amorphous form of InGaZnO4, hydroxyl's O at interstitial H (charge +1) by LAK with a full core hole on r2SCAN geometries (remark: such values missed their lab check; a learned potential made the glass; some sites aren't minima in HSE06; some sites include a lasting rearrangement of the glass) -> mean O K-edge XAS centroid shift for the 12 sites bonded to 1 In and 2 Zn, relative to the same atom in the defect-free structure 0.93 eV